We ran HSE06 (partly with r2SCAN force constants) + T-matrix and Boltzmann transport on a Gd substitutional (Gd_Si) in c-elemental silicon (RTA at 300 K, 1×10²⁰ cm⁻³ defects in the +1 charge state, Gd displaced from the lattice site on relaxation, without phonon–carrier scattering) (remark: the same calculation in r2SCAN missed its lab check on dopants that give free carriers; from a small supercell, whose images affect the defect strongly) and found that its 50% accumulation frequency of the lattice thermal conductivity is 1.5 THz and its Λ_ph at 50% cumulative κ_ph is 140 nm.
When a fluorinated MgO (111) facet (13.1 bridging F/nm² before exchange) that has lost 2.2 O/nm² and gained 2 F for every O lost (lateral cell area of 0.92 nm²) is calculated with r2SCAN+rVV10 (remark: a rebuilt layer, which a real surface needn't reach; from a provisional projection), the ICOHP_avg of unbroken back bonds to F and O (pre-modification, surface Mg that bonds to 1 added F) is -1.36 eV and the mean back-bond ICOHP after the modification step for surface magnesium bearing 1 added F (intact bonds to fluorine and oxygen only) is -1.39 eV.
When the gas-phase dissociative electron attachment e⁻ + Ga(acac)2 → Ga(acac)⁻ + acac (acac: acetylacetonato) is calculated with B2GP-PLYP-D3(BJ)//ωB97X-D3(BJ) (remark: not checked against measurements), the minimum energy thermochemically required for the reaction at 0 K is 1.91 eV.
When an isolated neutral Ba–Os atom pair (head-on impact, CM-frame energies, lowest electronic state obtained) is calculated with scalar-relativistic r2SCAN (remark: not checked against measurements), the distance of closest approach r_0 at E = 300 eV is 1.016 Å, the distance of closest approach r_0 at E = 1000 eV is 0.766 Å and the distance of closest approach r_0 at E = 3000 eV is 0.565 Å.
When the bond scission of adsorbed RuOF₄ that gives RuOF₃* and F* on ruthenium (0001) is calculated with rev-vdW-DF2, the Ru-F separation at the saddle point for the dissociating bond is 2.35 Å, the abs(ν_imag) at the TS, rigid slab is 92 cm⁻¹, the net atomic Bader charges summed over the adsorbate in the transition state is -1.64 e and the zero-point vibrational energy correction to the forward reaction barrier is -0.02 eV.
We ran DFT (r2SCAN) on an additional rhodium atom in the amorphous TaC matrix (inserted into the largest voids, then relaxed, average over sites) (remark: a learned potential made the glass) and found that its Bader effective charge of Rh at its stable site, positive for electron loss is -0.28 e, its V_Bader(Rh) at the energy minimum is 16.0 Å3, its m_Rh at the local minimum is 0.0 μB and its minimum interatomic distance to Rh at its resting site is 2.12 Å.
When the gas-phase dissociative ionization e⁻ + AlH2(NHMe) → AlH(NHMe)⁺ + H + 2 e⁻ is calculated with B2GP-PLYP-D3(BJ)//ωB97X-D3(BJ) (remark: not checked against measurements), the minimum energy thermochemically required for the reaction at 0 K is 10.27 eV.
We ran r2SCAN-D4//ωB97X-D3(BJ) on the gas-phase ion-pair formation e⁻ + MoOCl(NEt2) → MoO(NEt2)⁺ (rearranged) + Cl⁻ + e⁻ (remark: not checked against measurements; a ground state's spin is unsure) and found that its minimum energy thermochemically required for the reaction at 0 K is 7.66 eV.
We ran transition-state theory on r2SCAN+rVV10 on the reaction O-[C3H9Si]* + MoCl5 → O-MoCl4* + [C3H9Si]Cl at a full inhibitor layer of (dimethylamino)trimethylsilane (bound by SiMe3(NMe2) + H* → SiC3H9* + C2H7N; 3.4 per nm²) on a-TiO₂ with an OH site density of 4.1 sites/nm² (surface cell area 1.46 nm², p = 10 Pa) (remark: not checked against measurements; a surface atom is drawn up, over an unknown barrier; an unconfirmed saddle; one patch of a glass that a learned potential made; other bonds change too; with estimated vibrations) and found that its log10 of the net turnover frequency in s⁻¹ at 250 °C, neglecting competing reactions is -5.0, its log10 of the net turnover frequency in s⁻¹ at 400 °C, neglecting competing reactions is -4.2 and its log10 of the net turnover frequency in s⁻¹ at 550 °C, neglecting competing reactions is -3.6.
We ran PBE0-D3(BJ)/SMD//B3LYP-D4 on the aqueous reaction H7FO12Si8 (SMILES F[Si]12O[SiH]3O[SiH]4O[SiH]5O[SiH](O3)O[SiH](O[SiH](O5)O[SiH](O4)O1)O2) + H3PO4 → H10FO16PSi8 (SMILES O=P(O)(O)O[Si]1(F)O[SiH]2O[SiH]3O[SiH](O)O[SiH]4O[SiH](O3)O[SiH](O2)O[SiH](O4)O1) (1 molar in pure water, molecules treated as undissociated, explicit solvent omitted) (remark: checked against only a few measurements) and found that its Gibbs free energy of reaction at 25 °C is 23.3 kJ mol⁻¹.
When a surface Ru atom (bonded to 6 Al and 4 Ru, and to Al of the adsorbate; level with the adsorbate-free surface's top heavy atom) beside reacted AlCl3 (split into AlCl2 (on Ru) and Cl (on Al and Ru)) on bare RuAl(110) (coverage 1.00 per nm²) is calculated with r2SCAN ΔSCF on r2SCAN+rVV10 geometries (remark: its lab check passed, but had no case like this; other products may be lower), the Ru 3d5/2 core-level shift with respect to the substrate line is 0.06 eV, the Ru 3d5/2 initial-state shift vs. the substrate line is 0.09 eV and the screening component of the substrate-referenced ruthenium 3d5/2 binding-energy shift is -0.03 eV.
We ran hybrid DFT (HSE06) on Hf_Zn + H near the interface of amorphous Al₂O₃ on amorphous InGaZn₄O₇ (distance from interface 1 into the amorphous InGaZn₄O₇: 2.3 Å) (remark: one site in one model; shallow levels aren't counted) and found that its thermodynamically stable charge state with E_F at the valence band maximum of amorphous InGaZn₄O₇ is 3 e and its equilibrium defect charge in the n-type limit, E_F = E_C of amorphous InGaZn₄O₇ is 1 e.
When electron-impact cracking of Rh(OAc)₃ gas to Rh(OAc)₂⁺ + OAc + 2e⁻ is calculated with PBE0-D3(BJ)//ωB97X-D3(BJ) (remark: not checked against measurements; a ground state's spin is unsure), the minimum energy thermochemically required for the reaction at 0 K is 11.38 eV.
We ran detailed balance with unit sticking on r2SCAN+rVV10//rev-vdW-DF2 on AlI₃ adspecies on the Al termination of Al₃Ta(110) (remark: the same calculation in rev-vdW-DF2 missed its lab check on binding energies) and found that its log10(k_d/s⁻¹) for desorption at 200 °C is -11.3, its log10(k_d/s⁻¹) for desorption at 300 °C is -6.4 and its log10(k_d/s⁻¹) for desorption at 400 °C is -3.0.
We ran r2SCAN on r2SCAN+rVV10 geometries on a slab model of the tetragonal ZrO₂ (110) surface (P42/nmc, free-standing, 5 cation layers) (Miller indices referred to a 3.6 × 3.6 × 5.2 Å cell, clean surface, symmetry-constrained) (remark: not checked against measurements; keeps its phase only while its symmetry is held) and found that its surface energy γ (mean of both faces) is 2.0 J m-2, its relative energy with the bulk monoclinic (P21/c) phase set to zero is 726.6 meV per cation and its vacuum-level difference ΔE_vac between the two sides (absolute value) is 0.00 eV.
When a Ga atom (bonded to 4 O; to 5 O without the defect; 2.82 Å from the defect) at interstitial H (charge -1; as H on metal; nearest metals Ga at 1.5 Å, Ga at 2.2 Å, Ga at 2.8 Å, Ga at 3.1 Å and Ga at 3.7 Å) in non-crystalline In-Ga oxide of metal composition In:Ga = 1:2 is calculated with LAK on r2SCAN geometries (remark: such values missed their lab check; a learned potential made the glass; usually not the lowest form at this charge; includes a lasting rearrangement of the glass; the sign means little, as η is near 1), the ⁷¹Ga C_Q is 27.0 MHz.